Calculations on InP (indium monophosphide) in F$\bar{4}$3m, No. 216 (under uniaxial tension along [210], all other stress components relaxed) with DFT-r2SCAN yield a true stress σ at a tensile strain of 27.5% of 12.0 GPa.
Calculations on C$_2$H$_4$ on nitrogen-covered, Al-terminated θ-CuAl$_2$(001) (N coverage 10.9 nm⁻²) (slab area 1.46 × 10⁻¹⁴ cm² per cell) with r²SCAN+rVV10//rev-vdW-DF2 (remark: the same calculation in rev-vdW-DF2 missed its lab check on clean surfaces; the surface itself rearranges; may include a further rebuilding of the surface) yield an E$_{ads}$ (negative if bound) of -0.27 eV and an adsorption energy penalty vs. the clean surface (positive = weaker binding) of 1.17 eV.
Calculations on an Ag atom occupying a Ti lattice site ($\mathrm{Ag_{Ti}}$) in Ti$_2$CN in I4$_1$/amd, No. 141 (ordered alloy) with RPBE on r²SCAN geometries (remark: not checked against measurements) yield a solution energy of Ag relative to bulk Ag and bulk Ti of 7.01 eV.
With optB88-vdW//rev-vdW-DF2, we obtain for the HCN adsorbate on the N/Ti-terminated TiN(100) facet (remark: the same calculation in rev-vdW-DF2 missed its lab check on binding energies) an adsorption free energy in the harmonic approximation at 200 °C and 10 Pa of 0.47 eV, an adsorption free energy in the harmonic approximation at 300 °C and 10 Pa of 0.72 eV and an adsorption free energy in the harmonic approximation at 400 °C and 10 Pa of 0.96 eV.